Computed values

| crystal | case | method | remark | result |
|---|---|---|---|---|
| initially bare NiAl(110), after adsorbing 4.3 N per nm² | 0.92 nm² cell | r²SCAN+rVV10 | a rebuilt layer, which a real surface needn't reach; from a provisional projection | average N–Al ICOHP of added N bonded to 3 Al -6.25 eV; avg. N-Al bond order from ICOBI, added N on 3 Al 0.77 |
| N adsorbed on clean RuAl(110), coverage 12.0 nm⁻² | lateral cell area of 1.00 nm² | r²SCAN+rVV10 | a rebuilt layer, which a real surface needn't reach; from a provisional projection; r2SCAN+rVV10's magnetism here may be an artefact | mean N-Al ICOHP (added N bonded to 3 Al and 1 Ru, with at least one of those over 0.6 Å above it) -5.67 eV; mean N-Al bond order ICOBI (added N bonded to 3 Al and 1 Ru, with at least one of those over 0.6 Å above it) 0.60; mean N-Ru ICOHP (added N bonded to 3 Al and 1 Ru, with at least one of those over 0.6 Å above it) -3.88 eV; mean N-Ru bond order ICOBI (added N bonded to 3 Al and 1 Ru, with at least one of those over 0.6 Å above it) 0.56 |